An H atom (neighbours In at 2.02 Å (which has 4 O), In at 2.13 Å (5 O), In at 2.21 Å (5 O); nearest O at 2.83 and 2.85 Å) at an O vacancy holding one H (charge +1; as H on metal; the missing O was bonded to 3 In; nearest metals In at 2.1 Å, In at 2.1 Å, In at 2.2 Å, Zn at 2.9 Å and Ga at 3.4 Å) in amorphous InGaZnO4 quenched at 3 K/ps was studied in r2SCAN (remark: such values missed their lab check, which had only other elements; a learned potential made the glass), where its ²H quadrupole coupling C_Q (eQV_zz/h) equals -0.028 MHz and its electric field gradient asymmetry parameter equals 0.46.

A surface O atom (bonded to Si; accepting an H bond from N, accepting an H bond from O; 0.5 Å below the adsorbate-free surface's top heavy atom) beside reacted Zr(NEt2)4 (turned into C16H42N4Zr (with H2 from the slab, on O)) on low-cristobalite SiO2 (101) facet terminated by single silanols at 4.9/nm² (0.61 nm⁻² coverage) was studied in r²SCAN ΔSCF on r²SCAN+rVV10 geometries (remark: its lab check passed, but had no case like this; other products may be lower), where its O 1s BE (vs. E_vac of the adsorbate-free surface, one-point calibration to experiment) equals 535.24 eV, its ΔE_B(O 1s) relative to the substrate line equals -2.73 eV, its O 1s core-level shift excluding final-state screening, relative to the same line of the substrate equals -2.00 eV and its relaxation contribution to the O 1s chemical shift with respect to the substrate peak equals -0.73 eV.